With derived from AFQMC on cohesion (with the RPA's size correction), we obtain for AuGeP [R3m] an electron correlation contribution to the cohesive energy of 2.06 eV atom⁻¹.
Calculations on MoLiAsS [R3m] with derived from AFQMC on cohesion (with the RPA's size correction) yield an electron correlation contribution to the cohesive energy of 3.31 eV atom⁻¹.